{"compound": "gaseous Mo(OH)4Cl", "method": "ωB97M-V//ωB97X-D3(BJ)", "multiplicity of the electronic ground state": 2}
{"compound": "gaseous Mo(NH2)Cl3", "method": "ωB97M-V//ωB97X-D3(BJ)", "multiplicity of the electronic ground state": 3}
{"compound": "gaseous Pd(NH2)(acac)⁻", "system": "anion of: (acetylacetonato)(amido)palladium", "method": "ωB97M-V//ωB97X-D3(BJ)", "2S+1 (ground state)": 2}
{"compound": "gaseous W(CH3S)Br4", "method": "ωB97M-V//ωB97X-D3(BJ)", "multiplicity of the electronic ground state": 2}
{"compound": "gaseous Ni(CH2CHCH2)(CH3CH2O)", "method": "ωB97M-V//ωB97X-D3(BJ)", "multiplicity of the electronic ground state": 1}
{"compound": "gaseous NiCl2(CO)3", "method": "ωB97M-V//ωB97X-D3(BJ)", "multiplicity of the electronic ground state": 3}
{"compound": "gaseous Mo(NHSi(NH2)3)(N(CH3)2)3", "method": "ωB97M-V//ωB97X-D3(BJ)", "remark": "a ground state's spin is unsure", "multiplicity of the electronic ground state": 1}
{"compound": "gaseous Cu(thd)2⁻", "system": "anion of: bis(2,2,6,6-tetramethyl-3,5-heptanedionato)copper", "method": "ωB97M-V//ωB97X-D3(BJ)", "2S+1 (ground state)": 1}